Simulation summary

[r²SCAN] LuSeCl (No. 59): magnetic moment per atom = 0.0 μ_B/atom
[PBE] Ir2CaO6 (No. 162): magnetic moment per atom = 0.0 μ_B/atom
[r2SCAN+rVV10] Si2O3(OH)2·3H2O (No. 1): enthalpy of formation = -1.7 eV per atom [observed: H4SiO4 (phase not stated): formation enthalpy = -1481.1 kJ/mol (298 K)]
[r²SCAN] ZrCo2Ge (No. 225): average volume per atom = 14 A^3/atom
[r2SCAN+U] FeCuF6 (No. 14): magnetic moment per atom = 0.9 μ_B/atom
[r²SCAN] Pt2Co2V (No. 83): largest atomic magnetic moment = 1.95 μB, magnetization = 0.57 T, absolute value of the spin polarization at E_F = 42 %
[r²SCAN] VLi7O4F4 (No. 216): average volume per atom = 10 A^3/atom
[r2SCAN0] α-LiAlO2 (R-3m): magnetic moment per atom = 0.0 μ_B/atom
[PBE] NiHfTa2O8 (Cmm2): enthalpy of formation = -2.6 eV per atom
[HSE06] vacancy-ordered double perovskite ZrTl2Cl6 (No. 225): theoretical minimum vertical gap between the valence and conduction bands = 4.69 eV
[r²SCAN] PdBF5 (No. 63): theoretical VBM–CBM gap = 2.0 eV
[r²SCAN] YYbAs (No. 139): average volume per atom = 26 A^3/atom